{"formula": "NbW4", "sg": "#166", "xc": "MACE-MPA-0 (machine-learned potential)", "remark": "without LO-TO splitting", "highest phonon wavenumber at q = 0 (without LO–TO splitting) [1/cm]": 243}
{"formula": "Hf2Zr2N3", "sg": "#160", "xc": "PET-MAD-S 1.6 (machine-learned potential)", "remark": "without LO-TO splitting", "highest phonon wavenumber at q = 0 (without LO–TO splitting) [1/cm]": 549}
{"formula": "AuNiSn", "sg": "I4/mmm", "xc": "PET-OMat-S (machine-learned potential)", "remark": "without LO-TO splitting", "highest phonon wavenumber at q = 0 (without LO–TO splitting) [1/cm]": 189}
{"formula": "CoCu", "sg": "#187", "xc": "MEAM (force field)", "remark": "without LO-TO splitting", "highest phonon wavenumber at q = 0 (without LO–TO splitting) [1/cm]": 230}
{"formula": "TiTa2W3", "sg": "#10", "xc": "PET-OMAD-S (machine-learned potential)", "remark": "without LO-TO splitting", "highest phonon wavenumber at q = 0 (without LO–TO splitting) [1/cm]": 234}
{"formula": "SnSi2CGe2", "sg": "#44", "xc": "PET-OMat-S (machine-learned potential)", "remark": "without LO-TO splitting", "highest phonon wavenumber at q = 0 (without LO–TO splitting) [1/cm]": 513}
{"formula": "Ni2Ag3", "sg": "#12", "xc": "EAM (force field)", "remark": "without LO-TO splitting", "highest phonon wavenumber at q = 0 (without LO–TO splitting) [1/cm]": 228}
{"formula": "ReCoP", "sg": "#62", "xc": "SevenNet-l3i5 (machine-learned potential)", "remark": "without LO-TO splitting", "highest phonon wavenumber at q = 0 (without LO–TO splitting) [1/cm]": 431}
{"formula": "LiAsSe2", "sg": "C2/m", "xc": "PET-MAD-S 1.6 (machine-learned potential)", "remark": "without LO-TO splitting", "highest phonon wavenumber at q = 0 (without LO–TO splitting) [1/cm]": 281}
{"formula": "YSc3InN5", "sg": "#44", "xc": "PET-OMAD-S (machine-learned potential)", "remark": "without LO-TO splitting", "highest phonon wavenumber at q = 0 (without LO–TO splitting) [1/cm]": 614}
{"formula": "Na3Li3Cl4I2", "sg": "P2/m", "xc": "PET-MAD-S 1.6+D3(BJ) (machine-learned potential)", "remark": "without LO-TO splitting", "highest phonon wavenumber at q = 0 (without LO–TO splitting) [1/cm]": 299}
{"formula": "InGaAlAs3", "sg": "P3m1", "xc": "DFT (LDA)", "remark": "without LO-TO splitting", "highest phonon wavenumber at q = 0 (without LO–TO splitting) [1/cm]": 366}
{"formula": "Ru2NiCu", "sg": "R-3m", "xc": "PET-OMat-S (machine-learned potential)", "remark": "without LO-TO splitting", "highest phonon wavenumber at q = 0 (without LO–TO splitting) [1/cm]": 255}
{"formula": "In3PAsSb", "sg": "#8", "xc": "PET-OMAD-S (machine-learned potential)", "remark": "without LO-TO splitting", "highest phonon wavenumber at q = 0 (without LO–TO splitting) [1/cm]": 303}
{"formula": "CoAgAl", "sg": "#156", "xc": "DFT (PBE)", "remark": "without LO-TO splitting", "highest phonon wavenumber at q = 0 (without LO–TO splitting) [1/cm]": 303}
{"formula": "GaAlSb2", "sg": "Cm", "xc": "DFT (PBEsol)", "remark": "without LO-TO splitting", "highest phonon wavenumber at q = 0 (without LO–TO splitting) [1/cm]": 245}
{"formula": "SrCdSnH2", "sg": "#156", "xc": "PET-OMat-S (machine-learned potential)", "remark": "without LO-TO splitting", "highest phonon wavenumber at q = 0 (without LO–TO splitting) [1/cm]": 1301}
{"formula": "PtAuIn4", "sg": "#166", "xc": "DFT (PBE)", "remark": "without LO-TO splitting", "highest phonon wavenumber at q = 0 (without LO–TO splitting) [1/cm]": 133}
{"formula": "RuIrGaAl", "sg": "P4mm", "xc": "DFT (PBEsol)", "remark": "without LO-TO splitting", "highest phonon wavenumber at q = 0 (without LO–TO splitting) [1/cm]": 363}
{"formula": "TiIrSi2", "sg": "Pmc21", "xc": "MACE-MPA-0 (machine-learned potential)", "remark": "without LO-TO splitting", "highest phonon wavenumber at q = 0 (without LO–TO splitting) [1/cm]": 422}
{"formula": "FeNiB", "sg": "#46", "xc": "SevenNet-0 (machine-learned potential)", "remark": "without LO-TO splitting", "highest phonon wavenumber at q = 0 (without LO–TO splitting) [1/cm]": 544}
{"formula": "LiLa2TaO6", "sg": "P21/c", "xc": "DFT (PBEsol)", "remark": "without LO-TO splitting", "highest phonon wavenumber at q = 0 (without LO–TO splitting) [1/cm]": 726}
{"formula": "La2GaAlO6", "sg": "#87", "xc": "DFT (PBEsol)", "remark": "without LO-TO splitting", "highest phonon wavenumber at q = 0 (without LO–TO splitting) [1/cm]": 740}
{"formula": "MnFe2Co", "sg": "#99", "xc": "MACE-MPA-0 (machine-learned potential)", "remark": "without LO-TO splitting", "highest phonon wavenumber at q = 0 (without LO–TO splitting) [1/cm]": 230}